DFT results

According to LAK on r2SCAN geometries, indium-doped ZnSe (F-43m) with a dopant concentration of 3.4×10²⁰ atoms/cm³ (1.56% of the zinc replaced) (periodic array of neutral dopants, at the undoped r2SCAN lattice, no spin-orbit coupling) (remark: the same calculation in HSE06 missed its lab check; its carriers are neither clearly free nor bound) has a calculated bandgap shift upon doping, measured between the host-like band edges of -0.072 eV.
According to TASK on r2SCAN geometries, nitrogen-doped CdTe (F-43m) with a dopant concentration of 2.3×10²⁰ atoms/cm³ (1.56% of the tellurium replaced) (periodic array of neutral dopants, at the undoped r2SCAN+rVV10 lattice, no spin-orbit coupling) (remark: the same calculation in HSE06 missed its lab check) has a calculated bandgap shift upon doping, measured between the host-like band edges of -0.152 eV.
According to LAK on r2SCAN geometries, magnesium-doped 3C-SiC (F-43m) with [Mg_C] = 7.6×10²⁰ cm⁻³ (1.56% of that sublattice) (periodic array of neutral dopants, at the undoped r2SCAN lattice, site symmetry 3m, no spin-orbit coupling) (remark: not checked against measurements; another form is close in energy, and other methods may prefer it; other states lie between the host-like edges) has a calculated bandgap shift upon doping, measured between the host-like band edges of 0.053 eV.
At the r²SCAN level, InP (F-43m) with Ti on 3.12% of the In sites (6.1×10²⁰ cm⁻³) (periodic array of neutral dopants, at the undoped r2SCAN+rVV10 lattice, site symmetry -42m, no spin-orbit coupling) (remark: not checked against measurements; another form is close in energy, and other methods may prefer it; other states lie between the host-like edges) shows a calculated bandgap shift upon doping, measured between the host-like band edges of 0.156 eV.
At the HSE06 on r2SCAN geometries level, cubic SrTiO₃ (Pm-3m) with a 12.5% W fraction on the Ti sublattice (2.1×10²¹ cm⁻³) (periodic array of neutral dopants, at the undoped r2SCAN lattice, no spin-orbit coupling) (remark: this method missed its lab check) shows a calculated bandgap shift upon doping, measured between the host-like band edges of -0.136 eV.
According to TASK on r2SCAN geometries, MgZnO2 (Pmc21) with Cl on 1.56% of the O sites (6.6×10²⁰ cm⁻³) (ordered alloy, periodic array of neutral dopants, site beside 2 Mg and 2 Zn, at the undoped r2SCAN lattice, site symmetry m, no spin-orbit coupling) (remark: the same calculation in HSE06 missed its lab check; another form is close in energy, and other methods may prefer it) has a calculated bandgap shift upon doping, measured between the host-like band edges of -0.027 eV.
At the r²SCAN level, GaAs (F-43m) with F on 6.25% of the As sites (1.4×10²¹ cm⁻³) (periodic array of neutral dopants, at the undoped r2SCAN lattice, site symmetry mm2, no spin-orbit coupling) (remark: not checked against measurements; the host is distorted throughout the cell; other states lie between the host-like edges) shows a calculated bandgap shift upon doping, measured between the host-like band edges of 0.398 eV.
According to r²SCAN, Pmc21 MgZnO₂ doped with 1.3×10^21 cm^-3 F on O sites (3.12% substitution) (ordered alloy, periodic array of neutral dopants, site beside 2 Mg and 2 Zn, at the undoped r2SCAN lattice, site symmetry m, no spin-orbit coupling) (remark: the same calculation in HSE06 missed its lab check; another form is close in energy, and other methods may prefer it) has a calculated bandgap shift upon doping, measured between the host-like band edges of -0.084 eV.
According to LAK on r2SCAN geometries, the 3C polytype of SiC (F-43m) in which vanadium substitutes for 1.56% of the silicon atoms (7.6×10²⁰ dopants per cm³) (periodic array of neutral dopants, at the undoped r2SCAN lattice, site symmetry -42m, no spin-orbit coupling) (remark: not checked against measurements; another form is close in energy, and other methods may prefer it; other states lie between the host-like edges) has a calculated bandgap shift upon doping, measured between the host-like band edges of 0.030 eV.
According to TASK on r2SCAN geometries, cubic BN (F-43m) with a 1.56% Si fraction on the B sublattice (1.3×10²¹ cm⁻³) (periodic array of neutral dopants, at the undoped r2SCAN lattice, no spin-orbit coupling) (remark: the same calculation in HSE06 missed its lab check) has a calculated bandgap shift upon doping, measured between the host-like band edges of -0.143 eV.
At the r²SCAN level, P-doped ZnTe (F-43m, 6.25% of Te sites substituted, 1.1×10²¹ cm⁻³) (periodic array of neutral dopants, at the undoped r2SCAN+rVV10 lattice, no spin-orbit coupling) (remark: the same calculation in HSE06 missed its lab check) shows a calculated bandgap shift upon doping, measured between the host-like band edges of -0.054 eV.
According to r²SCAN, As-substituted diamond (Fd-3m, As/(As+C) = 0.781%, As content 1.4×10²¹ cm⁻³) (periodic array of neutral dopants, at the undoped r2SCAN lattice, no spin-orbit coupling) (remark: the same calculation in HSE06 missed its lab check) has a calculated bandgap shift upon doping, measured between the host-like band edges of -0.128 eV.
At the r²SCAN level, diamond (Fd-3m) with N on 3.12% of the C sites (5.5×10²¹ cm⁻³) (periodic array of neutral dopants, at the undoped r2SCAN lattice, site symmetry 3m, no spin-orbit coupling) (remark: not checked against measurements; other states lie between the host-like edges) shows a calculated bandgap shift upon doping, measured between the host-like band edges of -0.095 eV.
At the LAK on r2SCAN geometries level, β-phase Ga₂O₃ (C2/m) at a doping level of 1.6×10²¹ cm⁻³ (Re substituting for 4.17% of the Ga atoms) (periodic array of neutral dopants, site beside 6 O, at the undoped r2SCAN lattice, site symmetry m, no spin-orbit coupling) (remark: the same calculation in HSE06 missed its lab check; dopant states pin the Fermi level, so the carrier count is an estimate) shows a calculated bandgap shift upon doping, measured between the host-like band edges of 0.130 eV.
At the TASK on r2SCAN geometries level, antimony-doped GaAs (F-43m) with a dopant concentration of 6.9×10²⁰ atoms/cm³ (3.12% of the arsenic replaced) (periodic array of neutral dopants, at the undoped r2SCAN lattice, no spin-orbit coupling) (remark: the same calculation in HSE06 missed its lab check) shows a calculated bandgap shift upon doping, measured between the host-like band edges of -0.031 eV.
According to r²SCAN, thallium-doped In₂O₃ (Ia-3) containing 4.8×10²⁰ cm⁻³ of substitutional Tl_In (1.56% of that sublattice) (periodic array of neutral dopants, site beside 6 O, at the undoped r2SCAN lattice, site symmetry 2, no spin-orbit coupling) (remark: the same calculation in HSE06 missed its lab check; another form is close in energy, and other methods may prefer it; other states lie between the host-like edges) has a calculated bandgap shift upon doping, measured between the host-like band edges of -0.039 eV.